Computed values

Sc2Ir11AuIn2 (#139) by PET-OMat-S (machine-learned potential) => elastic constant C44 133.8 GPa, Poisson's ratio (Hill average) 0.308, longitudinal speed of sound in a polycrystal 4.475 km/s, transverse speed of sound in a polycrystal 2.357 km/s, elastic Debye temperature 312.8 K
C4H9NO2Se (#2) by r2SCAN+D3(BJ) (remark: doubtful) => hole mass (harmonic mean over directions) 2.673 m_e
ScSi2 (#139) by PET-OMat-S (machine-learned potential) => formation energy -0.3 eV per atom
YTi3N4 (#194) by r²SCAN => elastic constant C33 497.0 GPa, elastic constant C44 179.9 GPa, Poisson's ratio (Hill average) 0.222, longitudinal speed of sound in a polycrystal 9.230 km/s, transverse speed of sound in a polycrystal 5.519 km/s, elastic Debye temperature 830.1 K
TaBi2 (#62) by r²SCAN => density of states within about 0.4 eV of the Fermi level 0.671 states/eV per atom
PbHgSe2 (#38), at a pressure of 4 GPa by LDA => volume 23 Å³ per atom
La6HfSc2 (C2/m), C2/m order with 67% unlike pairs by r²SCAN => density of states within about 0.4 eV of the Fermi level 1.242 states/eV per atom
wurtzite ZnTe (#186), initial structure: wurtzite by GGA-PBEsol => energy relative to the P63mc (form 1) structure 2.52 meV/atom
VFeGaC (#164) by HSE => computed band gap 0.0 eV
NaLiGeTeO6 (R3) by G0W0+BSE => binding energy of the lowest direct exciton 1.218 eV, energy of the lowest bright exciton 5.232 eV, refractive index at 589 nm with excitons 1.795
PtCo3Ni (R3m), +1.5% uniaxial strain along [010] by HSEsol => net magnetic moment 1.4 μB per atom
Zn4SSe2Te (#25), at a pressure of 1 GPa by Stillinger-Weber (force field) => volume 23 Å³ per atom
Ti3Pt (#223) by r²SCAN => density of states within about 0.2 eV of the Fermi level 1.195 states/eV per atom
C6H4N2Se (#14), at a pressure of 1.5 GPa by rev-vdW-DF2 => computed band gap 3.1 eV
C4H8CuN2O4 (P21/c), at 2 GPa by r2SCAN+rVV10 => largest spin moment on one atom 0.640 μB
PbSi3CGe3 (#156) by r²SCAN => density 5.255 g/cm³, mean distance to the nearest neighbour 2.256 Å, lattice constant a 3.858 Å, lattice constant c 12.78 Å, mean distance from the Pb site to its 3 nearest neighbours 2.368 Å
Al2Sc3Ga2N7 (#107) by MACE-MPA-0 (machine-learned potential) => lowest optical phonon at the zone centre (negative if imaginary) -171.0 cm⁻¹
2H-LiTaS2, ε_[1-100] = -1.5%, uniaxial by r²SCAN => lattice constant a 3.313 Å, lattice constant c 12.94 Å, density 6.744 g/cm³, mean distance to the nearest neighbour 2.491 Å, shortest distance from S to its first shell of neighbours 2.480 Å, longest distance from S to its first shell of neighbours 2.541 Å
C12H8O4S4 (#20), (001) plane strained biaxially by +2.4% by rVV10 => mean electron effective mass 2.10 electron masses
HfPd8 (#139) by HSE => bulk modulus 174 GPa
RuAl3 (P63/mmc) by SCAN (remark: doubtful: it includes the strain energy of another functional's geometry) => formation energy -0.6 eV per atom
PbMoF6 (#87) by LDA (remark: doubtful: it includes the strain energy of another functional's geometry) => formation energy -2.5 eV per atom
Y3GaO6 (#36), (001) plane strained biaxially by -1% by GGA-PBEsol => mean electron effective mass 0.46 electron masses
C4H14Cl2CoN2O6 (#14) by PET-OMat-S (machine-learned potential) (remark: without LO-TO splitting) => highest zone-center phonon frequency 3548 cm⁻¹